initially bare monoclinic ZrO2(-111), after replacing 6.8 O per nm² by S, 1.33 nm² cell
functional: r2SCAN+rVV10
number of broken back bonds in the cell: 0.0

initially bare amorphous InGaZnO4, after adsorbing 6.0 HF per nm², 1.16 nm² cell
functional: r2SCAN+rVV10
remark: a rebuilt layer, which a real surface needn't reach; one patch of a glass that a learned potential made
number of broken back bonds in the cell: 6

H/Si(111), coverage 10.4 H nm⁻², adsorbed on the clean 2×2 adatom/rest-atom reconstruction, periodic surface cell, 1.53 nm² in area
functional: r2SCAN+rVV10
remark: a rebuilt layer, which a real surface needn't reach
number of broken back bonds in the cell: 9

reconstructed clean β-Ga<sub>2</sub>O<sub>3</sub>(010) surface after replacement of 10.2 O atoms per nm² with 2 F each, periodic surface cell, 1.37 nm² in area
functional: r2SCAN+rVV10
remark: a rebuilt layer, which a real surface needn't reach
number of broken back bonds in the cell: 7

initially bare NiAl(110), after adsorbing 4.3 Cl per nm², 0.92 nm² cell
functional: r2SCAN+rVV10
number of broken back bonds in the cell: 0.0

initially bare wurtzite ZnO(10-10) after substituting 2 Br for each of 4.5 O per nm², periodic surface cell, 1.34 nm² in area
functional: r2SCAN+rVV10
remark: a rebuilt layer, which a real surface needn't reach
number of broken back bonds in the cell: 1

Ir(111) surface carrying 7.9 adsorbed hydrogen atoms per nm², with no termination before adsorption, periodic surface cell, 0.76 nm² in area
functional: r2SCAN+rVV10
number of broken back bonds in the cell: 0.0

initially bare, fully dehydroxylated (siloxane-bridged) α-quartz SiO<sub>2</sub>(0001) after loss of 1.4 O/nm² and uptake of 2 Cl per O lost, periodic surface cell, 1.44 nm² in area
functional: r2SCAN+rVV10
remark: a rebuilt layer, which a real surface needn't reach
number of broken back bonds in the cell: 1

initially clean TiN(100) with 2.8 nm⁻² of N replaced, each by 3 Cl, periodic surface cell, 0.71 nm² in area
functional: r2SCAN+rVV10
remark: a rebuilt layer, which a real surface needn't reach
number of broken back bonds in the cell: 3

Mo(110) surface carrying 4.8 adsorbed fluorine atoms per nm², with no termination before adsorption, periodic surface cell, 0.84 nm² in area
functional: r2SCAN+rVV10
number of broken back bonds in the cell: 0.0

reconstructed hydroxylated hexagonal La<sub>2</sub>O<sub>3</sub>(0001) (OH-terminated) with 0.8 OH/nm² replaced by Cl, periodic surface cell, 1.20 nm² in area
functional: r2SCAN+rVV10
number of broken back bonds in the cell: 0.0

hydroxylated α-Al<sub>2</sub>O<sub>3</sub>(0001) with 15.3 bridging OH/nm², after adsorption of 1.5 HCl/nm², periodic surface cell, 1.37 nm² in area
functional: r2SCAN+rVV10
number of broken back bonds in the cell: 0.0

hydroxylated rutile SnO2(110), with 4.7 terminal OH and 4.7 bridging OH per nm², after adsorbing 3.1 HCl per nm², periodic surface cell, 1.29 nm² in area
functional: r2SCAN+rVV10
remark: sensitive to the slab's thickness
number of broken back bonds in the cell: 0.0

F-covered InP(110) at a coverage of 2.7 F atoms/nm², starting from the clean surface, periodic surface cell, 1.47 nm² in area
functional: r2SCAN+rVV10
remark: a rebuilt layer, which a real surface needn't reach
number of broken back bonds in the cell: 4

structurally rearranged NH<sub>2</sub>- and NH-functionalized amorphous Si<sub>3</sub>N<sub>4</sub> that has adsorbed 3.4 HCl molecules per square nanometer, periodic surface cell, 1.16 nm² in area
functional: r2SCAN+rVV10
remark: a rebuilt layer, which a real surface needn't reach; one patch of a glass that a learned potential made
number of broken back bonds in the cell: 4

initially bare anatase TiO2(101), after adsorbing 7.8 HBr per nm², 1.16 nm² cell
functional: r2SCAN+rVV10
remark: a rebuilt layer, which a real surface needn't reach
number of broken back bonds in the cell: 2

initially clean bixbyite Y<sub>2</sub>O<sub>3</sub>(111) after adsorption of 9.3 HF/nm², periodic surface cell, 1.94 nm² in area
functional: r2SCAN+rVV10
remark: a rebuilt layer, which a real surface needn't reach
number of broken back bonds in the cell: 13

bare buckled-dimer Ge(100), p(2×2) cell, following oxygen adsorption to 12.5 × 10¹⁴ cm⁻², periodic surface cell, 1.28 nm² in area
functional: r2SCAN+rVV10
remark: a rebuilt layer, which a real surface needn't reach
number of broken back bonds in the cell: 18

Ni(111) surface carrying 19.2 adsorbed sulfur atoms per nm², with no termination before adsorption, periodic surface cell, 0.62 nm² in area
functional: r2SCAN+rVV10
remark: a rebuilt layer, which a real surface needn't reach; its electronic state is in doubt
number of broken back bonds in the cell: 46

initially bare a-HfO<sub>2</sub> with 15.1 HCl adsorbed per nm², periodic surface cell, 1.20 nm² in area
functional: r2SCAN+rVV10
remark: a rebuilt layer, which a real surface needn't reach; one patch of a glass that a learned potential made
number of broken back bonds in the cell: 15

initially bare W(110), after adsorbing 28.3 F per nm², 0.85 nm² cell
functional: r2SCAN+rVV10
remark: a rebuilt layer, which a real surface needn't reach
number of broken back bonds in the cell: 12

Al(100) surface carrying 3.1 adsorbed hydrogen atoms per nm², with no termination before adsorption, periodic surface cell, 1.27 nm² in area
functional: r2SCAN+rVV10
number of broken back bonds in the cell: 0.0

monolayer MoS2, after replacing 8.6 S per nm² by Cl, 1.40 nm² cell
functional: r2SCAN+rVV10
remark: a rebuilt layer, which a real surface needn't reach
number of broken back bonds in the cell: 4

initially clean NiSi(010) (Pnma setting, b the shortest axis) after adsorption of 14.2 Br/nm², periodic surface cell, 1.13 nm² in area
functional: r2SCAN+rVV10
remark: a rebuilt layer, which a real surface needn't reach; the starting surface has a lower form
number of broken back bonds in the cell: 22

H-covered AlN(10-10) at a coverage of 19.4 H atoms/nm², starting from the clean surface, periodic surface cell, 0.93 nm² in area
functional: r2SCAN+rVV10
remark: a rebuilt layer, which a real surface needn't reach
number of broken back bonds in the cell: 4

initially bare Cu(100), after adsorbing 15.8 Br per nm², 1.01 nm² cell
functional: r2SCAN+rVV10
remark: a rebuilt layer, which a real surface needn't reach
number of broken back bonds in the cell: 56

initially bare Rh(111), after adsorbing 12.1 H per nm², 0.75 nm² cell
functional: r2SCAN+rVV10
remark: its electronic state is in doubt; r2SCAN+rVV10's magnetism here may be an artefact
number of broken back bonds in the cell: 0.0

initially bare Ru(0001), after adsorbing 11.9 N per nm², 0.76 nm² cell
functional: r2SCAN+rVV10
remark: a rebuilt layer, which a real surface needn't reach
number of broken back bonds in the cell: 6